Computed values

Bi2TiO5 (Cmc21, No. 36); r2SCAN; one-dimensional r.m.s. amplitude of vibration of bismuth atoms at 0 K 0.033 Å; one-dimensional r.m.s. amplitude of vibration of titanium atoms at 0 K 0.040 Å; one-dimensional r.m.s. amplitude of vibration of oxygen atoms at 0 K 0.065 Å
KBaB5O9 (P21/c, No. 14), absolute temperature 600 K; r2SCAN; frequency at which the normalised accumulated lattice thermal conductivity reaches 50% 64 cm⁻¹; frequency at which the normalised accumulated lattice thermal conductivity reaches 90% 652 cm⁻¹